{"compound": "bare GaN(10-10)", "system": "surface N atom (bonded to 3 Ga, and to C of the adsorbate; 0.1 Å below the adsorbate-free surface's top heavy atom) beside intact adsorbed HCOOH, coverage 1.01 per nm²", "method": "r2SCAN+rVV10", "remark": "at best metastable, as a reacted form is lower", "smallest bond length d(N–Ga) [Å]": 1.91, "longest N–Ga bond length [Å]": 1.98, "d(N–C_ads) [Å]": 1.51}